We ran PBEsol on an Al₃Ga₂As₃Sb₂(100) slab (space group I4̄m2) (4.2 Å film) and found that its electron affinity (EA) is 3.95 eV. We ran r2SCAN on HfAlC2 (space group P4/mmm) and found that its E_form is -0.18 eV per atom. We ran LDA on the (100) surface of YZn2Ga2 (space group I4/mmm) (12.1 Å film) and found that its DOS within ~0.2 eV of EF is 0.383 states/eV per atom. We ran SevenNet-l3i5 (machine-learned potential) on Nb2MoCo (space group Fm-3m) and found that its lowest ω_opt(Γ) (< 0 if imaginary) is -82.24 1/cm. We ran r2SCAN on a KCsS(100) slab (space group P4/nmm) (7.6 Å film) and found that its valence band maximum below the vacuum level is 2.98 eV. When CoFe₁₁ (space group P6̄m2) is calculated with r2SCAN, the DOS within ~0.4 eV of EF is 1.292 states/eV per atom. When an AgIr₂Mg₆(112̄0) slab (space group P3̄m1) (9.1 Å film) is calculated with HSE06, the calculated band gap Eg is 0.00 eV. When lead at the bismuth position (Pb(Bi)) in In₃BiSe₆ (space group P2₁/m) (1 in 4) is calculated with rVV10, the calculated width of the largest electronic gap close to EF is 0.695 eV and the calculated occupied-unoccupied gap is 0.000 eV. When zinc at the aluminum position (Zn(Al)) (site 6 of 6) in Al₆Cu₃Co (space group P3m1) (1 in 18) is calculated with TM (remark: doubtful: it includes the strain energy of another functional's geometry), the energy of substitution is 0.05 eV. We ran HSE06 on the (10-11) surface of SrCa8Bi6 (space group R-3) (14.8 Å film) and found that its valence band maximum below the vacuum level is 3.57 eV. When a PtTe(101) slab (space group P4₂/mmc) (10.2 Å film) is calculated with HISS+SOC (remark: doubtful: it includes the strain energy of another functional's geometry), the surface formation energy is 0.68 J/m^2. When the (110) surface of Cs2Rh2NiS4 (space group Fmmm) (7.6 Å film) is calculated with HSE03, the calculated band gap Eg is 0.00 eV. We ran rVV10 on a 2D sheet of PtCoSe₄ (space group P2/m) (1 layer) and found that its calculated band gap Eg is 0.00 eV. We ran rVV10 on a sheet of TaSn2PtSe8 (space group Pm) (2 layers) and found that its DOS within ~0.2 eV of EF is 0.213 states/eV per atom. We ran HSE06 on a neutral aluminum antisite on the phosphorus site (Al(P)) (4-fold site) in AlNi₄La₂P₃ (space group P4̄m2) (30-atom cell) and found that its DOS within ~0.4 eV of EF is 0.376 states/eV per atom. We ran r2SCAN on a (100) film of FeIr2Pt (about 8 Å thick, with Co for the outermost Fe) and found that its workfunction is 5.28 eV. We ran r2SCAN on zinc at the gallium position (Zn(Ga)) (site 2 of 2) in Ga₄CaO₇ (space group C2/c) (1 in 8) and found that its energy of substitution is 3.53 eV. When a Ta₃HfC₂As₂(112̄0) slab (space group P3m1) (8.3 Å film) is calculated with r2SCAN, the DOS within ~0.2 eV of EF is 0.432 states/eV per atom. When a slab model of the (100) surface of VNa₂KSe₄ (about 11 Å thick (on the ordered crystal's own axes), with S for the outermost Se) is calculated with HSE06, the calculated band gap Eg is 2.07 eV. When the (100) surface of LaAg2Sn2 (space group I4/mmm) (6.8 Å film) is calculated with LDA, the workfunction is 4.10 eV. When CdHg2SSeTe (space group Imm2) is calculated with PBEsol (remark: doubtful: it relaxed to a cell whose proportions differ from the given one's by over 8%), the cell volume per atom is 29.3 A^3/atom. We ran r2SCAN+SOC on Mg substituting for Al in purple plague (AuAl2) (space group Fm-3m) (1 in 32) (remark: doubtful) and found that its energy of substitution is 0.12 eV. We ran PBEsol on iridium at the niobium position (Ir(Nb)) in C15 Co₂Nb (space group Fd3̄m) (1 in 8) and found that its DOS within ~0.4 eV of EF is 1.468 states/eV per atom and its DOS spin polarization near EF is -8.71 %. When Ir₃Ru₂NiBa₃As₆ (space group F222) is calculated with PBEsol, the E_form is -0.67 eV per atom. We ran HSE06 on a neutral Al vacancy (site 1 of 2) in GaAlSb2 (space group C222) (24-atom cell, from the pure elements) (remark: doubtful: it includes the strain energy of another functional's geometry) and found that its formation enthalpy is 3.12 eV. We ran SevenNet-0 (machine-learned potential) on NbTiCN (space group I4₁md) (remark: without LO-TO splitting) and found that its highest Γ-point phonon frequency is 611 1/cm. When ZnCu₂Br₄ (space group P4̄2m) is calculated with HSE06, the hole effective mass (harmonic mean over directions) is 1.061 m₀. When Zn₅HgCdTe₇ (space group R3m) is calculated with HISS, the calculated width of the largest electronic gap close to EF is 1.638 eV and the calculated occupied-unoccupied gap is 1.638 eV. When WMo2S5Te (space group Cm) is calculated with r2SCAN, the hole effective mass (harmonic mean over directions) is 0.844 m₀. We ran HSE06 on a neutral silicon antisite on the molybdenum site (Si(Mo)) in MoSi₂O₆ (space group C2/c) (36-atom cell) and found that its DOS within ~0.4 eV of EF is 0.046 states/eV per atom. We ran r2SCAN+D3(BJ)-ATM on GaAlRh₂Ir₂Ca₄ (space group C2) and found that its DOS within ~0.4 eV of EF is 0.425 states/eV per atom. We ran r2SCAN on the (11-20) surface of NbCu2 (space group P6/mmm) (10.6 Å film) and found that its DOS within ~0.2 eV of EF is 0.736 states/eV per atom.